Simulation summary

Formula, Symmetry, System, Theory, Remark, Result
LiTiIrSn, "F-43m, cubic", -, GGA-PBEsol, -, C44 101.5 GPa; Hill-averaged Poisson ratio 0.297; vL (polycrystal) 5.062 km/s; transverse acoustic velocity vT in polycrystalline form 2.718 km/s; θD from elastic constants 364.8 K
MgLa2CoCu, "P4/mmm, tetragonal", -, MACE-MPA-0 (machine-learned potential), -, C44 10.42 GPa; Hill-averaged Poisson ratio 0.337; vL (polycrystal) 3.276 km/s; transverse acoustic velocity vT in polycrystalline form 1.624 km/s; θD from elastic constants 182.1 K
As6WO12, R-3, -, PET-OMat-S (machine-learned potential), -, C44 5.06 GPa; Hill-averaged Poisson ratio 0.123; vL (polycrystal) 1.604 km/s; transverse acoustic velocity vT in polycrystalline form 1.051 km/s; θD from elastic constants 131.3 K
In2PbC, "P63/mmc, hexagonal", on the lattice of In2SnC, PET-OMAD-S (machine-learned potential), -, C44 21.64 GPa; Hill-averaged Poisson ratio 0.318; vL (polycrystal) 3.646 km/s; transverse acoustic velocity vT in polycrystalline form 1.885 km/s; θD from elastic constants 232.4 K
ordered GeS0.25Te0.75, "R3m, rhombohedral", -, SevenNet-0 (machine-learned potential), -, C44 13.26 GPa; Hill-averaged Poisson ratio 0.279; vL (polycrystal) 2.644 km/s; transverse acoustic velocity vT in polycrystalline form 1.463 km/s; θD from elastic constants 160.2 K
TiFe4In, "F-43m, cubic", -, r²SCAN, doubtful, C44 93.63 GPa; maximum local spin moment 2.493 μB; Hill-averaged Poisson ratio 0.229; vL (polycrystal) 5.435 km/s; transverse acoustic velocity vT in polycrystalline form 3.221 km/s; θD from elastic constants 443.0 K
Co2Ag2Cu3, "R3m, rhombohedral", -, PET-OMat-S (machine-learned potential), -, C44 32.92 GPa; Hill-averaged Poisson ratio 0.355; vL (polycrystal) 4.498 km/s; transverse acoustic velocity vT in polycrystalline form 2.133 km/s; θD from elastic constants 300.9 K
CoAg5Al, "I4mm, tetragonal", -, EAM (force field), -, C44 49.91 GPa; Hill-averaged Poisson ratio 0.352; vL (polycrystal) 4.175 km/s; transverse acoustic velocity vT in polycrystalline form 1.995 km/s; θD from elastic constants 264.2 K
Cd3Hg2ZnTe6, "P3m1, trigonal", -, MACE-MPA-0 (machine-learned potential), -, C44 10.86 GPa; Hill-averaged Poisson ratio 0.335; vL (polycrystal) 2.920 km/s; transverse acoustic velocity vT in polycrystalline form 1.455 km/s; θD from elastic constants 147.7 K
PtPd3Co4, "I4/mmm, tetragonal", -, EAM (force field), -, C44 97.98 GPa; Hill-averaged Poisson ratio 0.356; vL (polycrystal) 4.934 km/s; transverse acoustic velocity vT in polycrystalline form 2.334 km/s; θD from elastic constants 332.0 K
RuNi2Al3, "P-3m1, trigonal", -, MACE-MPA-0 (machine-learned potential), -, C44 57.45 GPa; Hill-averaged Poisson ratio 0.331; vL (polycrystal) 6.386 km/s; transverse acoustic velocity vT in polycrystalline form 3.208 km/s; θD from elastic constants 459.7 K
Cs2PtCl4IBr, "I4mm, tetragonal", -, MACE-MPA-0 (machine-learned potential), -, C44 4.72 GPa; Hill-averaged Poisson ratio 0.236; vL (polycrystal) 1.913 km/s; transverse acoustic velocity vT in polycrystalline form 1.124 km/s; θD from elastic constants 111.2 K
CaMnWO6, P312, -, r²SCAN, -, C44 48.13 GPa; maximum local spin moment 2.821 μB; Hill-averaged Poisson ratio 0.293; vL (polycrystal) 5.905 km/s; transverse acoustic velocity vT in polycrystalline form 3.193 km/s; θD from elastic constants 459.2 K
Ti5Co4Pt, "P4/mmm, tetragonal", -, SevenNet-0 (machine-learned potential), -, C44 36.58 GPa; Hill-averaged Poisson ratio 0.440
Ti2Ni5, "R-3m, rhombohedral", -, EAM (force field), -, C44 40.61 GPa; Hill-averaged Poisson ratio 0.335; vL (polycrystal) 4.725 km/s; transverse acoustic velocity vT in polycrystalline form 2.351 km/s; θD from elastic constants 333.4 K
HfReIr2Co2Al2, P-4m2, -, MACE-MPA-0 (machine-learned potential), -, C44 102.3 GPa; Hill-averaged Poisson ratio 0.352; vL (polycrystal) 4.898 km/s; transverse acoustic velocity vT in polycrystalline form 2.343 km/s; θD from elastic constants 323.8 K
Hf2SnS4Se2, P3m1, -, SevenNet-l3i5+D3(BJ) (machine-learned potential), -, C44 11.81 GPa; Hill-averaged Poisson ratio 0.257
Ta5Nb, "P-3m1, trigonal", -, MACE-MPA-0 (machine-learned potential), -, C44 33.64 GPa; Hill-averaged Poisson ratio 0.422; vL (polycrystal) 3.951 km/s; transverse acoustic velocity vT in polycrystalline form 1.450 km/s; θD from elastic constants 186.0 K
NiSn4, "P3121, trigonal", -, PET-OMat-S (machine-learned potential), -, C44 23.98 GPa; Hill-averaged Poisson ratio 0.336; vL (polycrystal) 3.376 km/s; transverse acoustic velocity vT in polycrystalline form 1.677 km/s; θD from elastic constants 195.4 K
Pb3HgSe4, "P4/mmm, tetragonal", -, PET-OMAD-S (machine-learned potential), -, C44 10.37 GPa; Hill-averaged Poisson ratio 0.323; vL (polycrystal) 2.995 km/s; transverse acoustic velocity vT in polycrystalline form 1.533 km/s; θD from elastic constants 170.3 K
LaPtBiO, "P4/nmm, tetragonal", -, MACE-MPA-0 (machine-learned potential), doubtful: it relaxed to a cell whose proportions differ from the given one's by over 8%, C44 15.62 GPa; Hill-averaged Poisson ratio 0.363; vL (polycrystal) 2.428 km/s; transverse acoustic velocity vT in polycrystalline form 1.127 km/s; θD from elastic constants 135.2 K
Be3CdCu3S7, R3m, -, PET-OMAD-S (machine-learned potential), -, C44 25.04 GPa; Hill-averaged Poisson ratio 0.354; vL (polycrystal) 5.487 km/s; transverse acoustic velocity vT in polycrystalline form 2.606 km/s; θD from elastic constants 342.4 K
SrLi2Au2Al2, R-3m, -, PET-OMat-S (machine-learned potential), -, C44 6.26 GPa; Hill-averaged Poisson ratio 0.364; vL (polycrystal) 3.076 km/s; transverse acoustic velocity vT in polycrystalline form 1.423 km/s; θD from elastic constants 172.4 K
NbTa2Fe3, "P4/mmm, tetragonal", -, PET-OMat-S (machine-learned potential), -, C44 53.87 GPa; Hill-averaged Poisson ratio 0.378; vL (polycrystal) 4.747 km/s; transverse acoustic velocity vT in polycrystalline form 2.103 km/s; θD from elastic constants 290.3 K
NbPt2Al3, "P4/mmm, tetragonal", -, PET-OMat-S (machine-learned potential), -, C44 79.52 GPa; Hill-averaged Poisson ratio 0.372; vL (polycrystal) 4.723 km/s; transverse acoustic velocity vT in polycrystalline form 2.132 km/s; θD from elastic constants 287.6 K
Eu2Zn2GeSn, P-6m2, -, PET-OMat-S (machine-learned potential), -, C44 35.26 GPa; Hill-averaged Poisson ratio 0.219; vL (polycrystal) 3.291 km/s; transverse acoustic velocity vT in polycrystalline form 1.975 km/s; θD from elastic constants 222.8 K
RbGaBiH, "P3m1, trigonal", -, GGA-PBEsol, -, C44 12.67 GPa; Hill-averaged Poisson ratio 0.256; vL (polycrystal) 2.722 km/s; transverse acoustic velocity vT in polycrystalline form 1.560 km/s; θD from elastic constants 171.8 K
CoCuAl5, R3m, -, EAM (force field), doubtful: it relaxed to a cell whose proportions differ from the given one's by over 8%, C44 34.63 GPa; Hill-averaged Poisson ratio 0.321; vL (polycrystal) 5.921 km/s; transverse acoustic velocity vT in polycrystalline form 3.041 km/s; θD from elastic constants 409.8 K
SrPt2SiGe, "I4mm, tetragonal", -, MACE-MPA-0 (machine-learned potential), -, C44 32.08 GPa; Hill-averaged Poisson ratio 0.403; vL (polycrystal) 3.116 km/s; transverse acoustic velocity vT in polycrystalline form 1.259 km/s; θD from elastic constants 157.6 K
MgPdNiIn, "F-43m, cubic", -, r²SCAN, -, C44 72.65 GPa; Hill-averaged Poisson ratio 0.372
CaLiSeF, "P4/nmm, tetragonal", -, PET-MAD-S 1.6 (machine-learned potential), -, C44 30.18 GPa; Hill-averaged Poisson ratio 0.257; vL (polycrystal) 5.092 km/s; transverse acoustic velocity vT in polycrystalline form 2.911 km/s; θD from elastic constants 373.5 K
IrCu5Al, "R3m, rhombohedral", -, PET-OMAD-S (machine-learned potential), -, C44 55.73 GPa; Hill-averaged Poisson ratio 0.327; vL (polycrystal) 4.940 km/s; transverse acoustic velocity vT in polycrystalline form 2.503 km/s; θD from elastic constants 361.2 K